Simulation summary

NiPt3 (C2/m)
functional: r²SCAN
unscreened plasma energy of free electrons: 6.11 eV
least unscreened plasma energy over polarisations: 4.46 eV
plasmonic quality −ε1/ε2 at 633 nm: 0.73
sunlight absorbed by an opaque piece: 25 %
daylight through a 10 nm film: 17 %
width of hyperbolic range: 0.00 eV

As1 Ni1 O4 Tl1 (R-3)
functional: r²SCAN+U shifted to the HSE06 gap
onset of direct absorption at 1 per μm: 4.62 eV
calculated onset above band gap: 0.11 eV
onset of direct absorption at 10 per μm: 4.78 eV
direct absorption at 589 nm: 0.00 per μm
efficiency of an ideal solar cell 0.5 μm thick by direct absorption: 0.0 %

YMg2Pt9 (R-3m)
functional: r²SCAN
interband ε2 (0.5 eV): 76
interband ε2 (0.75 eV): 78
interband ε2 (1 eV): 63
interband ε2 (1.25 eV): 40
interband ε2 (1.5 eV): 33
interband ε2 (2 eV): 23

Br1 Cu1 H2 K1 O6 Se2 (P2/c)
functional: r²SCAN+U
field gradient Vzz (Se): -38.2 ×10²¹ V/m²
field gradient's asymmetry (Se): 0.28
field gradient Vzz (Br): 8.76 ×10²¹ V/m²
field gradient's asymmetry (Br): 0.56
quadrupole coupling size (Br): 65.4 MHz
highest NQR line (Br): 34.4 MHz

finnemanite (Pb<sub>5</sub>As<sub>3</sub>O<sub>9</sub>Cl)
functional: r²SCAN
electron density of states mass: 1.3 m_e
effective density of conduction states at 300 K: 3.6e+19 per cm³
distance to the next conduction band: 0.20 eV
hole mass: 4.4 m_e
hole density of states mass: 9.9 m_e
effective density of valence states at 300 K: 7.8e+20 per cm³

Ga5 Pt2 Sc5 (C2/m)
functional: r²SCAN
states at the Fermi level: 0.48 per eV per atom

Na2BrF8 (C2/m)
functional: r²SCAN
electrons per atom (filled shells, Br 4p): 2.1
band centre from the valence band top (filled shells, Br 4p): -7.22 eV
electrons per atom (filled shells, F 2p): 5.4
band centre from the valence band top (filled shells, F 2p): -2.34 eV

C<sub>10</sub>H<sub>8</sub>Br<sub>2</sub>CdCl<sub>2</sub>N<sub>2</sub> (P2<sub>1</sub>/c)
functional: r²SCAN+rVV10
field gradient Vzz (N): -7.22 ×10²¹ V/m²
field gradient's asymmetry (N): 0.23
quadrupole coupling size (N): 3.57 MHz
highest NQR line (N): 2.88 MHz
field gradient Vzz (Cd): -4.85 ×10²¹ V/m²
field gradient's asymmetry (Cd): 0.29